formula	symmetry	system	method	remark	result
amorphous InGaZnO4	-	H atom (of a hydroxyl; nearest O at 0.994 and 1.64 Å; its O has Zn at 2.00 Å (which has 5 O), Zn at 2.07 Å (4 O), In at 2.16 Å (6 O)) at interstitial H (charge +1; as a hydroxyl; nearest metals Zn at 2.3 Å, Zn at 2.4 Å, Zn at 2.5 Å, In at 2.5 Å and In at 2.7 Å)	r2SCAN	such values missed their lab check, which had only other elements; a learned potential made the glass	²H C_Q 0.200 MHz; quadrupolar asymmetry parameter ηQ 0.03
H transfer from adsorbed N₂H₄ to adsorbed acac, giving Hacac* + NH₂NH*, on Rh(111)	-	Hacac: acetylacetone (enol), acac: acetylacetonate	harmonic transition-state theory on rev-vdW-DF2	this method missed its lab check on barriers	base-10 logarithm of the per-site reverse rate constant in s⁻¹ at 300 °C and unit coverages 9.1
gas-phase dissociative electron attachment e⁻ + SeMeCl → SeCl⁻ + CH3	-	-	ωB97M-V//ωB97X-D3(BJ)	not checked against measurements	Eth (thermochemical, 0 K) 0.19 eV
pair of neutral Ru and In atoms in vacuum	-	lowest-energy electronic solution found, vs. two non-interacting atoms	scalar-relativistic MP2	not checked against measurements	energy relative to the separated atoms at R = 0.9 Å 363.4 eV; energy relative to the separated atoms at R = 1 Å 232.3 eV; energy relative to the separated atoms at R = 1.1 Å 151.9 eV; energy relative to the separated atoms at R = 1.2 Å 99.56 eV; energy relative to the separated atoms at R = 1.3 Å 64.60 eV; energy relative to the separated atoms at R = 1.8 Å 4.786 eV
otherwise clean Ge(001) surface in its 2×1 reconstruction under +1.5% in-plane strain	-	reaction H* + H* → H2(g) (recombinative desorption) at neighbouring atoms of two dimers in one row (Ge-H and Ge-H), 2.64 nm² slab cell	RPBE//r2SCAN+rVV10	not checked against measurements	energy change of reaction, final state = separated products 0.50 eV; reaction energy ΔE before by-product desorption, products adsorbed 0.52 eV; energy required to desorb the gaseous product -0.02 eV
lanthanum tritelluride	Cmcm	relaxed using the r2SCAN functional, a the shortest axis and b the longest	PBEsol	without dispersion, so weakly bound layers or chains may lie too far apart	ballistic-limit conductance per cross-sectional area, current crossing the (111) plane 0.391 ×10¹⁵ S/m²
(101)[010] STGB in C11b WSi₂	-	-	r2SCAN	-	distance from the center of the largest interstitial hole to the nearest nucleus 2.15 Å
the aqueous cleavage of the Ge-Si bond of GeH2(OH)-SiH3 (a cluster model of SiGe) by HF	-	3 further explicit waters, etchant at 1 mol/L, direct path with no adduct	PBE0-D3(BJ)/SMD//B3LYP-D4	this method missed its lab check	ΔG of the reactant complex vs. separated reactants (25 °C) 12.0 kJ/mol; ΔG‡ relative to separated reactants (Ge–F forming, Ge–Si breaking, 4 H transfers, 25 °C) 146.4 kJ/mol; G(product complex) − G(separated reactants) at 25 °C -0.3 kJ/mol
amorphous mixed oxide of indium, gallium and zinc in the atomic proportions 5:1:3	-	O atom (bonded to 2 In, 1 Ga and 1 Zn; 2.83 Å from the defect) at an O vacancy holding two H (charge 0; as two H on metals; the missing O was bonded to 2 In and 1 Zn; nearest metals In at 2.1 Å, In at 2.1 Å, Zn at 2.2 Å, In at 3.2 Å and Zn at 3.2 Å)	r2SCAN	such values missed their lab check; a learned potential made the glass	nuclear quadrupole coupling constant C_Q of ¹⁷O 2.77 MHz; quadrupolar asymmetry parameter ηQ 0.39
α-cristobalite SiO₂(101) surface with 4.9 single silanol groups per nm²	-	O atom (in C4H12NO3Si; bonded to C and O; accepting an H bond from O) of the adsorbed product of the step O-SiMe2(NMe2)* + O3 → O-SiMe(NMe2)(CH2-OOOH)* (earlier: SiMe2(NMe2)2 binds at O-H and loses NMe2 as HNMe2), adsorbed at an areal density of 0.61/nm²	r2SCAN ΔSCF on r2SCAN+rVV10 geometries	its lab check passed, but had no case like this; the product may have lower forms	EB(O 1s) (adsorbate-free surface E_vac = 0, calibrated to one experimental line) 539.31 eV; XPS chemical shift of O 1s from the substrate component 1.34 eV; initial-state component of the O 1s binding energy shift with respect to the substrate line 1.90 eV; final-state component of the O 1s CLS (referenced to the substrate line) -0.56 eV
wurtzite-structure AlN	-	(0001) film, +3% epitaxial strain	r2SCAN	the same calculation in r2SCAN+rVV10 missed its lab check	ordinary component of the high-frequency dielectric tensor, E ⊥ c 4.27; ion-clamped dielectric constant parallel to c 4.40
amorphous In-Ga-Zn oxide (In:Ga:Zn = 2:2:1)	-	O atom (bonded to 2 In and 1 Ga; 3.20 Å from the defect) at interstitial H (charge -1; as a hydroxyl; nearest metals In at 2.6 Å, In at 2.6 Å, In at 2.7 Å, Ga at 2.8 Å and In at 2.8 Å)	LAK on r2SCAN geometries	such values missed their lab check; a learned potential made the glass; it may ionize in a larger cell; metals trap two of the electrons, and in HSE06 such forms are almost never as stable as charge +1	nuclear quadrupole coupling constant C_Q of ¹⁷O 3.28 MHz
cubic strontium titanium trioxide	Pm3̄m	lanthanum substituting for strontium (LaSr)	HSE06 + a hydrogenic model with r2SCAN's band mass	less sure for a partly filled d or f shell; the host's gap is unsure; this method missed its lab check	trap level Et − Ev (+/0) 3.33 eV; trap depth Ec − Et (+/0) 0.00 eV
the reaction Al(CH3CH(CH2)CH3)3* → Al(CH3CH(CH2)CH3)2* + CH3CH(CH2)CH3* on Al-terminated θ-CuAl2(001)	-	-	harmonic transition-state theory on RPBE//rev-vdW-DF2	no saddle, as the path falls straight to the products; the reactant is unbound in this method, so this means little	decadic logarithm of the forward rate coefficient in s⁻¹ at 200 °C 9.2; decadic logarithm of the forward rate coefficient in s⁻¹ at 300 °C 9.7; decadic logarithm of the forward rate coefficient in s⁻¹ at 400 °C 10.1
gaseous Ta(OEt)3⁻	-	doublet, anion of: triethoxotantalum	ωB97X-D3(BJ)	the ion is at best metastable	Hirshfeld charge q(Ta) 0.07 e; least positive Hirshfeld charge on one ethoxo ligand -0.39 e; most positive Hirshfeld charge on one ethoxo ligand -0.34 e; Hirshfeld spin population ρ_spin(Ta) 0.91; lowest Hirshfeld spin population on one ethoxo ligand 0.01; highest Hirshfeld spin population on one ethoxo ligand 0.07
AB-type thermal ALD process (A = Rh(CH₂CHCH₂)₃, B = SiH₃Cl) for RhSi on Si-terminated RhSi(011) in the MnP structure (lattice constants b < a < c)	-	doses: 10 Pa for 2 s then 100 Pa for 10 s, with 5 s purges	a mean-field microkinetic model on RPBE//rev-vdW-DF2 (worse than guessing on published processes)	this model missed its lab check; growth from the precursor alone may be false; the precursor already loosens a ligand as it lands; the model has no sink for the precursor's carbon, so any that stays limits growth; some by-products' volatility is assumed; self-limited growth	net Rh atom uptake per ALD cycle at 300 °C 0.39 atoms/nm²; net Si atom uptake per ALD cycle at 300 °C 0.52 atoms/nm²